Computed values

ZrNi6Ge6 in P-31m, Al substituting for Ge (site 2 of 3), 1 in 18 by HSE -> density of states N(E) averaged over approximately E_F ± 0.4 eV 0.432 states/eV per atom
Pd6CaAs4 in P-6m2, Zn atom occupying an As lattice site (9-fold site), 1 in 12 by GGA-PBEsol -> density of states N(E) averaged over approximately E_F ± 0.4 eV 0.483 states/eV per atom
δ-Ni2Al3 in P-3m1 by GGA-PBEsol -> density of states N(E) averaged over approximately E_F ± 0.4 eV 0.276 states/eV per atom
ZnPdMgBa in R3m, neutral antisite Mg on the Pd sublattice, 32-atom cell by GGA-PBEsol -> density of states N(E) averaged over approximately E_F ± 0.4 eV 0.560 states/eV per atom
RbFrO4 in C2/m, Cl atom occupying an O lattice site (site 1 of 2), 1 in 16 by HSE -> density of states N(E) averaged over approximately E_F ± 0.4 eV 0.627 states/eV per atom
TiNb2HfO8 in Pm, F atom occupying an O lattice site (site 4 of 8), 1 in 16 by r²SCAN -> density of states N(E) averaged over approximately E_F ± 0.4 eV 0.289 states/eV per atom
Pt3Se4Te2 in R3 by LDA -> density of states N(E) averaged over approximately E_F ± 0.4 eV 0.338 states/eV per atom
GaCu4Y in Cmmm, neutral Y vacancy, 36-atom cell by r²SCAN -> density of states N(E) averaged over approximately E_F ± 0.4 eV 0.465 states/eV per atom
AlCo in P2_13 by PBEsol+SOC -> density of states N(E) averaged over approximately E_F ± 0.4 eV 0.951 states/eV per atom
SnSi4C3Ge2 in P3m1 by rev-vdW-DF2 -> density of states N(E) averaged over approximately E_F ± 0.4 eV 0.147 states/eV per atom
Pd2Fe5Mn in Cmmm by r²SCAN -> density of states N(E) averaged over approximately E_F ± 0.4 eV 0.654 states/eV per atom, spin polarisation in the vicinity of the Fermi level -58.81 %, largest local magnetic moment (spin contribution) 3.857 μ_B
BiNiSr2O6 in I4/mmm by GGA-PBEsol -> density of states N(E) averaged over approximately E_F ± 0.4 eV 0.423 states/eV per atom
cubic CdMn7O12, neutral Mn vacancy (4-fold site), 40-atom cell by HSE -> density of states N(E) averaged over approximately E_F ± 0.4 eV 0.105 states/eV per atom, spin polarisation in the vicinity of the Fermi level 100 %, total spin moment per cell 47 μ_B, largest local magnetic moment (spin contribution) 3.627 μ_B
ZnPtSr in Pnma, Ga atom occupying a Pt lattice site, 1 in 8 by HSE -> density of states N(E) averaged over approximately E_F ± 0.4 eV 0.375 states/eV per atom
MoNbS2Se2 in Imm2, neutral Se vacancy (next to 3 Mo), 24-atom cell by rVV10 -> density of states N(E) averaged over approximately E_F ± 0.4 eV 0.529 states/eV per atom
CuNb2Ti in P4mm, neutral antisite Ti on the Nb sublattice (next to 4 Cu, 8 Nb and 2 Ti), 32-atom cell by r²SCAN+SOC -> density of states N(E) averaged over approximately E_F ± 0.4 eV 1.003 states/eV per atom
Mg6AuBi2 in P-62m, neutral Bi-on-Mg antisite (10-fold site), 27-atom cell by GGA-PBEsol -> density of states N(E) averaged over approximately E_F ± 0.4 eV 0.302 states/eV per atom
GaNiSc2 in P4/mmm by HSE -> density of states N(E) averaged over approximately E_F ± 0.4 eV 0.437 states/eV per atom
SnGe11 in C222, neutral Ge self-interstitial, 24-atom cell by r²SCAN -> density of states N(E) averaged over approximately E_F ± 0.4 eV 0.272 states/eV per atom
ScHfGa6 in P4/mmm, neutral Sc-on-Ga antisite (next to 8 Ga and 4 Hf), 32-atom cell by r²SCAN -> density of states N(E) averaged over approximately E_F ± 0.4 eV 0.356 states/eV per atom
In3IrCa3Ge2 in P31m, Si atom occupying a Ge lattice site, 1 in 6 by BEEF-vdW -> density of states N(E) averaged over approximately E_F ± 0.4 eV 0.528 states/eV per atom
Ba6IrPtAu2 in R3, neutral Pt interstitial, 30-atom cell by HSE12s -> density of states N(E) averaged over approximately E_F ± 0.4 eV 0.540 states/eV per atom
Co3Fe5 in R-3m, Mn atom occupying a Fe lattice site (next to 8 Fe), 1 in 20 by r²SCAN -> density of states N(E) averaged over approximately E_F ± 0.4 eV 0.371 states/eV per atom, spin polarisation in the vicinity of the Fermi level -24.94 %, total spin moment per cell 77.62 μ_B, largest local magnetic moment (spin contribution) 3.262 μ_B
HfZrSbAs in P-6m2, neutral Hf vacancy, 32-atom cell by GGA-PBEsol -> density of states N(E) averaged over approximately E_F ± 0.4 eV 0.441 states/eV per atom